{"compound": "Cu-Sn compound Cu3Sn", "space_group": "#59", "system": "D0a structure, axes b < c < a, in tension along [001], other stresses relaxed", "method": "DFT-r2SCAN", "remark": "not checked against measurements", "engineering tensile strain at the peak stress [%]": 16.2}
{"compound": "carborundum", "space_group": "#216", "system": "in tension along [211], other stresses relaxed", "method": "DFT-PBEsol", "remark": "not checked against measurements", "engineering tensile strain at the peak stress [%]": 17.5}